DFT results

According to HSE06, rhombohedral PdNb3S6 [No. 148] has a sizes of the largest moments within atomic spheres (Nb) of 0.31 μB.
According to r2SCAN, La2MgPt4Sb3 [P-4m2] has a calculated band gap of 0.00 eV.
According to r2SCAN, hexagonal AgGa6Al2 [No. 187] has a mean interband ε2 from 800 to 2500 nm of 98.
At the r2SCAN level, ScNi2Ge2 [P4/nmm] shows a mean interband ε2 from 800 to 2500 nm of 26.